Crystal  Symmetry  System  Functional  Remark  Result
amorphous Ga-Zn-O with Ga:Zn = 1:1  -  O atom (bonded to 1 Ga and 2 Zn at 1.84 to 1.92 Å), pristine, quenched model 4  LAK on r2SCAN geometries  such values missed their lab check; a learned potential made the glass  quadrupole coupling C_Q of ¹⁷O 4.54 MHz
α-quartz GeO2  P3121  N_O–H_i complex, charge +1, C1 symmetry, local vibrational mode: the highest of 3, mainly a stretch of N-H  DFT (r2SCAN)  -  harmonic wavenumber 3250 cm-1; harmonic wavenumber (D in place of the defect's H) 2377 cm-1; harmonic wavenumber (¹⁵N in place of ¹⁴N at the defect's N) 3243 cm-1
unsupported (101) nanosheet comprising 8 cationic layers of orthorhombic Pca21-ZrO2  -  top and bottom surfaces each with 3 adsorbed HCl per 37 Å² cell, polar direction c  r2SCAN+rVV10  not checked against measurements; includes the effect of the field from its faces' net charge; the bare film is only metastable; it may have no barrier to the lower form; only metastable  energy change from the bare film (per HCl taken up, negative if favorable) -1.628 eV
a-InGaZnO (In:Ga:Zn = 1:2:1)  -  O atom (neighbours Ga at 1.81 Å (which has 4 O), In at 2.01 Å (5 O), Zn at 2.48 Å (5 O)), no defects, quench #6, broadening = 1 eV, energy calibrated to expt. ZnO peak  r2SCAN with half a core hole  such values missed their lab check; a learned potential made the glass  onset of the O K-edge absorption (where the cross-section reaches 0.25 Mb) 531.18 eV; centroid of the O K-edge absorption (over 528 to 548 eV) 538.50 eV; peak energy of the O K-edge absorption (1st of 3 peaks) 533.1 eV; peak energy of the O K-edge absorption (2nd of 3 peaks) 537.1 eV; peak energy of the O K-edge absorption (3rd of 3 peaks) 546.7 eV
short-circuited Au(001)/PbZr0.5Ti0.5O3(001)/Au(001) capacitor with a tetragonal P4mm film  -  16 cation planes thick, ending in (Zr,Ti)O2 below and PbO above, ordered alloy, fcc Au strained to fit the film, abrupt single-domain model, at the bottom electrode  LDA on r2SCAN+rVV10 geometries  the same calculation in r2SCAN+rVV10 missed its lab check; sensitive to the k-mesh; includes any change in the interface's bonding  change in the electron barrier on polarization switching (pointing away from the electrode minus toward it) 1.18 eV
a-InGaZnO (In:Ga:Zn = 1:3:6)  -  Zn atom (bonded to 4 O; 3.90 Å from the defect) at an O vacancy holding one H (charge +1; as H on metal; the missing O was bonded to 2 Ga and 2 Zn; nearest metals Zn at 1.8 Å, Ga at 1.9 Å, Ga at 2.4 Å, Zn at 2.4 Å and Ga at 3.5 Å)  DFT (r2SCAN)  such values missed their lab check; a learned potential made the glass  quadrupole coupling C_Q of ⁶⁷Zn -27.1 MHz; field-gradient asymmetry η 0.86
amorphous In-Ga-Zn oxide (In:Ga:Zn = 1:1:4)  -  O atom (bonded to 1 Ga and 2 Zn at 1.81 to 1.95 Å), defect-free, quenched sample 5  LAK on r2SCAN geometries  such values missed their lab check; a learned potential made the glass  quadrupole coupling C_Q of ¹⁷O -4.15 MHz
Zn2SnO4 (P4122) with 25% of the Sn sites occupied by W (3.1×10²¹ cm⁻³)  -  neutral dopants in a periodic supercell, undoped r2SCAN lattice parameters, without SOC  TASK on r2SCAN geometries  the same calculation in HSE06 missed its lab check; other states lie between the host-like edges  calculated change in the band gap on doping (between the host-like band edges) 0.296 eV